Computed values

When CdSiAs2 (cadmium silicon arsenide) (P-4m2, #115) is calculated with r2SCAN, the density ρ is 5.012 g cm⁻³, the ⟨d_NN⟩ is 2.456 Å, the a-axis lattice constant is 3.956 Å, the c-axis lattice parameter is 6.148 Å and the average of the 4 shortest interatomic distances from the Si site is 2.404 Å. In the lab, CdSiAs2 (chalcopyrite, I-42d) shows a density of 5.12 g/cm³ (from lattice constants).
When Cd1 Mg1 O3 Zn1 (P6_3mc, #186) is calculated with r2SCAN, the density ρ is 5.240 g cm⁻³, the ⟨d_NN⟩ is 1.995 Å, the a-axis lattice constant is 3.334 Å, the c-axis lattice parameter is 16.47 Å and the average of the 4 shortest interatomic distances from the O site is 2.052 Å.
We ran r2SCAN on ordered Sb1.5P0.5As2Ga (Imm2, #44) and found that its density ρ is 5.092 g cm⁻³, its ⟨d_NN⟩ is 2.570 Å, its a-axis lattice constant is 3.969 Å, its b lattice parameter is 3.999 Å, its c-axis lattice parameter is 34.33 Å and its average of the 4 shortest interatomic distances from the Sb site is 2.774 Å.
When Mg2Cd2Se3S (Imm2) is calculated with HSE06, the density ρ is 5.329 g cm⁻³, the ⟨d_NN⟩ is 2.692 Å, the a-axis lattice constant is 5.522 Å, the b lattice parameter is 5.525 Å, the c-axis lattice parameter is 11.08 Å and the mean S–neighbor distance (6 nearest neighbors) is 2.730 Å.
When Ag4Cu4Bi3Sb (P-43m) is calculated with r2SCAN, the density ρ is 9.635 g cm⁻³, the ⟨d_NN⟩ is 2.692 Å, the a-axis lattice constant is 6.276 Å, the mean Sb–neighbor distance (4 nearest neighbors) is 2.641 Å and the mean Bi–neighbor distance (4 nearest neighbors) is 2.744 Å.
We ran r2SCAN on Cr1 Pt2 (Immm, #71) (remark: not the ground state; doubtful) and found that its density ρ is 17.55 g cm⁻³, its ⟨d_NN⟩ is 2.643 Å, its a-axis lattice constant is 2.696 Å, its b lattice parameter is 3.783 Å, its c-axis lattice parameter is 8.203 Å and its average of the 12 shortest interatomic distances from the Cr site is 2.693 Å.
When ordered In0.5Ga0.5Se (P2_1/m, #11) is calculated with r2SCAN, the density ρ is 4.547 g cm⁻³, the ⟨d_NN⟩ is 2.498 Å, the a-axis lattice constant is 7.007 Å, the b lattice parameter is 3.864 Å, the c-axis lattice parameter is 9.649 Å and the conventional unit cell angle β is 106.8 deg.
When Ag2 Cu3 Pt1 (P-3m1, #164) is calculated with r2SCAN, the density ρ is 11.74 g cm⁻³, the ⟨d_NN⟩ is 2.674 Å, the a-axis lattice constant is 2.749 Å, the c-axis lattice parameter is 12.99 Å and the average of the 12 shortest interatomic distances from the Pt site is 2.695 Å.
When Al1 As4 B1 Ga1 In1 (Pm, #6) is calculated with r2SCAN, the density ρ is 4.986 g cm⁻³, the ⟨d_NN⟩ is 2.300 Å, the a-axis lattice constant is 6.830 Å, the b lattice parameter is 3.922 Å, the c-axis lattice parameter is 6.909 Å and the conventional unit cell angle β is 110.0 deg.
We ran r2SCAN on TiRuAuPt (Pmmm) and found that its density ρ is 14.89 g cm⁻³, its ⟨d_NN⟩ is 2.727 Å, its a-axis lattice constant is 3.786 Å, its b lattice parameter is 3.926 Å, its c-axis lattice parameter is 4.061 Å and its average of the 12 shortest interatomic distances from the Au site is 2.776 Å.
We ran r2SCAN on ordered Ga0.25In0.75P (Pmn2_1, #31) and found that its density ρ is 4.603 g cm⁻³, its ⟨d_NN⟩ is 2.436 Å, its a-axis lattice constant is 8.173 Å, its b lattice parameter is 7.072 Å, its c-axis lattice parameter is 6.717 Å and its average of the 4 shortest interatomic distances from the P site is 2.509 Å.
We ran r2SCAN on CaLaAu2 (Fm-3m) and found that its density ρ is 9.428 g cm⁻³, its ⟨d_NN⟩ is 3.200 Å, its a-axis lattice constant is 7.390 Å and its average of the 8 shortest interatomic distances from the Au site is 3.200 Å.
We ran r2SCAN on ordered NbTaGe0.5Si0.5 (P4mm, #99) and found that its density ρ is 10.60 g cm⁻³, its ⟨d_NN⟩ is 2.645 Å, its a-axis lattice constant is 3.754 Å, its c-axis lattice parameter is 7.207 Å and its average of the 8 shortest interatomic distances from the Ta site is 2.691 Å.
We ran rVV10 on IF3 (iodine trifluoride) (Cmc2_1, #36) and found that its density ρ is 4.414 g cm⁻³, its ⟨d_NN⟩ is 2.035 Å, its a-axis lattice constant is 5.228 Å, its b lattice parameter is 7.715 Å, its c-axis lattice parameter is 6.861 Å and its average of the 2 shortest interatomic distances from the I site is 1.964 Å.
When LaZrAu2Ge2 (P-3m1) is calculated with r2SCAN, the density ρ is 9.969 g cm⁻³, the ⟨d_NN⟩ is 2.726 Å, the a-axis lattice constant is 4.369 Å, the c-axis lattice parameter is 7.751 Å and the average of the 7 shortest interatomic distances from the Au site is 2.837 Å.
When Hf4BN3 (Pm-3m) is calculated with r2SCAN, the density ρ is 13.16 g cm⁻³, the ⟨d_NN⟩ is 2.296 Å, the a-axis lattice constant is 4.591 Å and the average of the 6 shortest interatomic distances from the Hf site is 2.296 Å.
We ran r2SCAN on Ba2 H2 Se1 (I4/mmm, #139) and found that its density ρ is 4.852 g cm⁻³, its ⟨d_NN⟩ is 2.812 Å, its a-axis lattice constant is 4.198 Å, its c-axis lattice parameter is 13.81 Å and its average of the 4 shortest interatomic distances from the Ba site is 2.640 Å.
When bcc indium is calculated with r2SCAN, the density ρ is 7.160 g cm⁻³, the ⟨d_NN⟩ is 3.258 Å, the a-axis lattice constant is 3.762 Å and the average of the 8 shortest interatomic distances from the In site is 3.258 Å. In experiments on In (distorted ccp, I4/mmm), the density is 7.31 g/cm³.
We ran HSE06 on Be1 Hg1 Te3 Zn1 (Cc, #9) and found that its density ρ is 6.434 g cm⁻³, its ⟨d_NN⟩ is 2.544 Å, its a-axis lattice constant is 7.429 Å, its b lattice parameter is 13.02 Å, its c-axis lattice parameter is 7.397 Å and its conventional unit cell angle β is 108.4 deg.
When Cs1 Rb1 Se1 (F-43m, #216) is calculated with r2SCAN, the density ρ is 3.488 g cm⁻³, the ⟨d_NN⟩ is 3.582 Å, the a-axis lattice constant is 8.273 Å and the average of the 8 shortest interatomic distances from the Se site is 3.582 Å.
We ran rVV10 on GeO (germanium monoxide) (P4/nmm, #129) and found that its density ρ is 4.908 g cm⁻³, its ⟨d_NN⟩ is 1.937 Å and its c-axis lattice parameter is 5.605 Å.
When FeVO4 (iron vanadate) (F222, #22) is calculated with r2SCAN, the density ρ is 4.328 g cm⁻³, the ⟨d_NN⟩ is 1.876 Å, the a-axis lattice constant is 5.224 Å, the b lattice parameter is 5.225 Å, the c-axis lattice parameter is 9.603 Å and the average of the 6 shortest interatomic distances from the V site is 1.867 Å. As measured, FeVO4 (P-1) has a density of 3650 kg/m³.
We ran PBEsol on LaCoPtAs2 (I-4m2) and found that its density ρ is 9.860 g cm⁻³, its ⟨d_NN⟩ is 2.592 Å and its mean Pt–neighbor distance (4 nearest neighbors) is 2.440 Å.
When half-Heusler ScPtSn is calculated with r2SCAN, the density ρ is 9.152 g cm⁻³, the ⟨d_NN⟩ is 2.765 Å, the a-axis lattice constant is 6.385 Å and the average of the 8 shortest interatomic distances from the Pt site is 2.765 Å.